With r2SCAN+rVV10, we obtain for sodium gallium bromide (NaGa2Br3) in I4/mmm a volume of 29 Å³ per atom.